Calculations on Na3Sn (Immm) with DFT (r2SCAN) yield a net magnetic moment μ of 0.00 Bohr magnetons per atom.